Simulation summary

Formula; Symmetry; System; Theory; Remark; Result
zinc indium gallium oxide ZnInGaO₄; R3m, #160; Ag replacing In, RTA solution at 300 K, ordered approximant, uncharged defects at 1 x 10^20/cm3, 2 unpaired e⁻ per defect; HSE06 (partly with r2SCAN force constants) + T-matrix and Boltzmann transport; "the same calculation in r2SCAN missed its lab check; leaves out scattering by the defect's spin or reorientation; the change in the bonds probably reaches beyond the atoms calculated; the real, disordered material conducts heat much less well"; "frequency below which phonons carry 50% of the heat 1.8 THz; phonon mean free path ℓ at which the normalised accumulated κ is 50% 160 nm"
SiO2 on Si(001) (model 3); -; "Si atom (bonded to 1 H at 1.48 Å and 3 Si at 2.31 to 2.33 Å; bonded to the added H; 2.1 Å into the Si from the interface) at a Si vacancy with added 3 H (charge +1; 3.3 Å into the Si from the interface) in a stack"; HSE06 ΔSCF; "atoms' shifts narrowly missed their lab check; one small model of the interface; the frozen core made Si's shifts 12% too large in test molecules"; XPS binding-energy shift of Si 2p from the same atom's defect-free value 0.25 eV
metathesis reaction ReCl₅ + Zn(C₂H₅)₂ → Re(C₂H₅)Cl₄ + Zn(C₂H₅)Cl in the gas phase; -; -; transition-state theory with Eckart tunneling on PBE0-D3(BJ)//ωB97X-D3(BJ) (ωB97X-V for some structures); "not checked against measurements; overstated, as the saddle lies below the reactants; strong spin-orbit coupling is left out"; "log10 of the high-pressure-limit rate constant (cm³ molecule⁻¹ s⁻¹) at 100 °C -13.1; log10 of the high-pressure-limit rate constant (cm³ molecule⁻¹ s⁻¹) at 200 °C -13.6; log10 of the high-pressure-limit rate constant (cm³ molecule⁻¹ s⁻¹) at 300 °C -13.9; log10 of the high-pressure-limit rate constant (cm³ molecule⁻¹ s⁻¹) at 400 °C -14.1"
the aqueous cleavage of the Ge-Se bond of GeH2(OH)-SeGeH3 (a cluster model of GeSe) by HBr; -; 3 further explicit waters, etchant at 1 mol/L, its parts already together, direct path with no adduct; ωB97M-V/C-PCM//B3LYP-D4; this method missed its lab check; "reactant-complex free energy at 25 °C, referenced to the free reactants 10.9 kJ mol⁻¹; G(product complex) − G(separated reactants) at 25 °C 43.4 kJ mol⁻¹"
HfO2/SiO2 on Si0.75Ge0.25(001) strained to Si; -; "O atom (bonded to 2 Si at 1.65 to 1.66 Å with an angle of 144°; 5.8 Å from the defect's centre; 0.1 Å into the Si0.75Ge0.25 from the Si0.75Ge0.25/SiO2 interface at the channel's upper face) at interstitial H (charge 0; spin moment 1 μB; 1.4 Å into the amorphous SiO2 from the Si0.75Ge0.25/SiO2 interface at the channel's upper face) in a stack"; HSE06; "one small model of the interface; the alloy is an ordered stand-in"; ground-state IAO charge of O -0.89 e
Si(100) 2×1 with both atoms of every dimer bearing one H; -; etch step Cl(g) → Cl (on its neighbour Si), with the surface's Si-Si parted (the first reaction of Cl• near the Si-Si back bond of (*Si)2(*SiH)SiCl), in-plane supercell area: 1.18 nm2; RPBE//r2SCAN+rVV10; "r2SCAN+rVV10 missed its lab check on barriers; a barrierless path may exist; another bond may react more easily; its electronic state is in doubt; semilocal DFT tends to lower or remove radicals' barriers; the etchant has already bound at the start; the path was followed in a higher electronic state; the saddle may be that of another motion; without the halogen atom's spin-orbit coupling"; saddle-point energy relative to the separated reactants -1.08 eV
third transition state in the aqueous cleavage of the Si-N bond of SiF2-NH in the ring SiF2NH(SiH2NH) (a cluster model of silicon nitride) by HF2⁻; -; "3 further explicit waters, etchant at 1 mol/L, associative path; at this point: Si-N breaks"; B3LYP-D4/C-PCM; -; "Si-N bond distance (bond to the leaving group) 2.530 angstrom; unsigned wavenumber of the imaginary mode 165 1/cm"
Ta monomer on Ru(10-10); -; -; PBEsol; -; "shortest distance to an Ru atom at the transition state of the lowest-barrier hop 2.28 angstrom; perpendicular height at the transition state for the most favourable hop, referenced to the clean surface's highest atom 1.41 angstrom; Bader partial charge at the lowest-barrier hop's transition state 0.84 e; magnitude of the adatom's Hirshfeld magnetic moment (spin only) at the easiest hop's transition state 0.00 μB"